First-principles data

r²SCAN+rVV10 run on Pd(111)/zinc blende-type BN(110) interface (remark: this method failed its lab check) finished: work of separation = 1.76 J/m², work of adhesion (at most twice the metal's surface energy) = 1.76 J/m², contact angle = 94 degrees
r²SCAN+rVV10 with HSE06 band edges run on Mo(110) on ZrO2(001) (tetragonal zirconia structure) finished: electron barrier = 1.24 eV
r²SCAN+rVV10 run on Al₃Sc(111)/Hf-ended HfB₂(0001) interface finished: work of separation = 3.60 J/m², work of adhesion (at most twice the metal's surface energy) = 3.00 J/m², contact angle = 0 degrees, spacing = 2.53 Å
r²SCAN+rVV10 run on ZrSe₂/PtSTe heterobilayer (remark: unreliable, as it has next to no gap) finished: binding energy = 15.05 meV/Å², spacing = 3.603 Å, interface dipole = 0.276 eV
r²SCAN+rVV10 with HSE06 band edges run on cubic CdSe(100)/CdZnTe₂(001) [zincblende (100)] heterostructure, lattice match 4 (remark: not checked against measurements) finished: valence offset (film less substrate) = -0.73 eV, conduction offset (film less substrate) = -0.87 eV
DFT (r2SCAN) run on Ge(110) covered by Mo₃Ge finished: interface energy = 1.35 J/m²
DFT (r2SCAN) run on NiSi2 on 4H-SiC(0001) finished: interface energy = 1.61 J/m²
DFT (r2SCAN) run on AlN(0001) covered by CoGa₃ finished: interface energy = 1.82 J/m²
r²SCAN+rVV10 run on Dy(0001) deposited on WSi₂(001) finished: work of separation = 4.08 J/m², shortest distance across = 2.80 Å, contact potential = -1.32 eV
dielectric-dependent PBE0 run on 4H-SiC–a-Si₀.₇Ge₀.₃O₂ interface (remark: a learned potential made the glass) finished: theoretical insulator gap = 8.155 eV
r²SCAN+rVV10 with HSE06 band edges run on ScAlN₂(010) [wurtzite (10-10)]/SrZrN₂(101̄4) heterostructure finished: valence offset (film less substrate) = -0.58 eV, conduction offset (film less substrate) = 2.48 eV
r²SCAN+rVV10 with HSE06 band edges run on NaInSe₂(101̄4)/cubic CdSe(110) heterostructure finished: valence offset (film less substrate) = -0.30 eV, conduction offset (film less substrate) = 0.09 eV
r²SCAN with HSE06 band edges run on AlP(110) covered by Sc (remark: this method failed a lab check: a barrier's change between two contacts on one III–V crystal; this method failed a lab check: a barrier's change between two nitrides or other such compounds on Si or Ge) finished: electron barrier = 0.28 eV, hole barrier = 1.98 eV
HSE06 + spin-orbit coupling run on InAs₁₋ₓPₓ (x = 0.6875)/InₓAl₁₋ₓP (x = 0.9375) heterojunction grown on InP(001) finished: electron barrier from the first layer into the second = 0.232 eV, hole barrier from the first layer into the second = 0.231 eV, theoretical first layer's gap = 1.020 eV, theoretical second layer's gap = 1.483 eV
r²SCAN+rVV10 run on Fm-3m Rb2O(111) on I-42d ZnSiAs2(110) finished: work of separation = 0.41 J/m², shortest distance across = 3.43 Å, interface dipole = -2.83 eV
r²SCAN+rVV10 run on Pnma SrZnO2(001) on Fm-3m K2PdCl6(111) finished: work of separation = 0.89 J/m², shortest distance across = 2.31 Å, interface dipole = -0.68 eV
r²SCAN+rVV10 with HSE06 band edges run on BaO(100)/CsAu(100) heterostructure finished: valence offset (film less substrate) = 0.19 eV, conduction offset (film less substrate) = 2.35 eV
r²SCAN+rVV10 with HSE06 band edges run on Hf(0001)/MgO(110) interface finished: electron barrier = 2.19 eV
r²SCAN+rVV10 run on ZnTe(100) deposited on AlN(101̄0) finished: work of separation = 0.84 J/m², shortest distance across = 1.98 Å, interface dipole = 0.42 eV
HSE06 + spin-orbit coupling run on InₓGa₁₋ₓSb (x = 0.875)/InSb heterojunction grown on In₀.₈₇₅Ga₀.₁₂₅Sb(001) finished: electron barrier from the first layer into the second = 0.072 eV, hole barrier from the first layer into the second = -0.021 eV, theoretical first layer's gap = 0.051 eV, theoretical second layer's gap = 0.103 eV
r²SCAN+rVV10 run on AlGaAs₂(100) [zincblende (110)] deposited on CaF₂(110) finished: work of separation = 1.09 J/m², shortest distance across = 1.82 Å, interface dipole = 3.27 eV
r²SCAN+rVV10 run on hexagonal MoTe₂(0001) deposited on AcOBr(001) finished: work of separation = 0.24 J/m², shortest distance across = 3.86 Å, interface dipole = 0.08 eV
r²SCAN+rVV10 run on Y₂O₃(110) deposited on Pt(110) (remark: an idealized interface; this method failed its lab check) finished: inverse interface capacitance with frozen ions = -1.0 m²/F, added equivalent oxide thickness with frozen ions = -0.3 Å
DFT (r2SCAN) run on Ga₂AsP(110) covered by Ti finished: interface energy = -1.23 J/m²